Simulation summary

Compound & Space group & Case & Theory & Result \\
\hline
CaZn$_7$O$_8$ & P3m1 & - & rigid-ion Morse (force field) & second-order elastic constant C$_{44}$ 36.81 GPa; polycrystalline Poisson's ratio ν (Hill average) 0.397; polycrystalline longitudinal sound velocity 5.717 km s⁻¹; speed of sound (shear waves, polycrystal) 2.361 km s⁻¹; Debye temperature derived from elastic moduli 344.3 K \\
Y$_4$Rh$_3$Pt & P4/mmm & - & PET-MAD-S 1.6 (machine-learned potential) & second-order elastic constant C$_{44}$ 36.69 GPa; polycrystalline Poisson's ratio ν (Hill average) 0.336; polycrystalline longitudinal sound velocity 4.140 km s⁻¹; speed of sound (shear waves, polycrystal) 2.057 km s⁻¹; Debye temperature derived from elastic moduli 252.2 K \\
Hf$_4$GaGeC$_2$ & P$\bar{6}$m2 & - & PET-MAD-S 1.6 (machine-learned potential) & second-order elastic constant C$_{44}$ 117.0 GPa; polycrystalline Poisson's ratio ν (Hill average) 0.221; polycrystalline longitudinal sound velocity 4.969 km s⁻¹; speed of sound (shear waves, polycrystal) 2.974 km s⁻¹; Debye temperature derived from elastic moduli 388.8 K \\
Sr$_3$Mg$_3$In$_2$Ga & P$\bar{6}$2m & - & HSE06 & second-order elastic constant C$_{44}$ 35.70 GPa; polycrystalline Poisson's ratio ν (Hill average) 0.266; polycrystalline longitudinal sound velocity 3.789 km s⁻¹; speed of sound (shear waves, polycrystal) 2.140 km s⁻¹; Debye temperature derived from elastic moduli 228.2 K \\
Y$_3$Rh$_2$ZnIn$_3$ & P$\bar{6}$2m & - & PET-OMAD-S (machine-learned potential) & second-order elastic constant C$_{44}$ 54.54 GPa; polycrystalline Poisson's ratio ν (Hill average) 0.319; polycrystalline longitudinal sound velocity 4.214 km s⁻¹; speed of sound (shear waves, polycrystal) 2.170 km s⁻¹; Debye temperature derived from elastic moduli 263.2 K \\
LuBiO$_3$ & R3c & - & r2SCAN & second-order elastic constant C$_{44}$ 29.98 GPa; polycrystalline Poisson's ratio ν (Hill average) 0.276; polycrystalline longitudinal sound velocity 3.268 km s⁻¹; speed of sound (shear waves, polycrystal) 1.818 km s⁻¹; Debye temperature derived from elastic moduli 243.1 K \\
VFe4AlSi2 & R-3m & R-3m order with 50% unlike pairs & MACE-MPA-0 (machine-learned potential) & second-order elastic constant C$_{44}$ 120.5 GPa; highest phonon frequency at q = 0 for the cell used in the calculation 373.2 cm^-1; energy difference ΔE with respect to the R$\bar{3}$m arrangement having 100% dissimilar-atom pairs 10.10 meV/atom; polycrystalline Poisson's ratio ν (Hill average) 0.289; polycrystalline longitudinal sound velocity 7.959 km s⁻¹; speed of sound (shear waves, polycrystal) 4.336 km s⁻¹ \\
CeY$_2$In$_3$ & P4/mmm & - & PET-OMat-S (machine-learned potential) & second-order elastic constant C$_{44}$ 47.12 GPa; polycrystalline Poisson's ratio ν (Hill average) 0.255; polycrystalline longitudinal sound velocity 3.640 km s⁻¹; speed of sound (shear waves, polycrystal) 2.087 km s⁻¹; Debye temperature derived from elastic moduli 230.4 K \\